Computed values

Calculations on ZrAuZn2 (space group Cmcm, #63) with the Boltzmann equation for a metal (r2SCAN, scaled by Ziman's formula, with PBEsol's spin-orbit correction) yield a phonon-limited resistivity at 77 K from the Ziman formula (r2SCAN, including any spin-orbit correction) of 5.37 micro-ohm cm.